First-principles data

YPd$_3$P$_2$ (C2/m, monoclinic); DFT (r2SCAN); E$_f$ -0.95 eV per atom
Sc$_{11}$Co$_4$In$_9$ (Cmmm, orthorhombic); DFT (r2SCAN); E$_f$ -0.49 eV per atom
Cs$_2$LiAsO$_4$ (Cmc2$_1$, orthorhombic); DFT (r2SCAN); E$_f$ -1.94 eV per atom
CuRuF$_5$ (Imm2, orthorhombic); DFT (r2SCAN); E$_f$ -1.77 eV per atom
InZr$_3$F$_{15}$ (R$\bar{3}$c, rhombohedral); DFT (r2SCAN); E$_f$ -3.79 eV per atom
WFe2Pt (P4/mmm); DFT (r2SCAN); E$_f$ 0.01 eV per atom
Na$_3$SnAs$_3$ (Cm, monoclinic); r2SCAN+rVV10; E$_f$ -0.42 eV per atom
Hf$_2$Zr$_2$Ti$_3$ (C2/m, monoclinic); DFT (r2SCAN); E$_f$ 0.09 eV per atom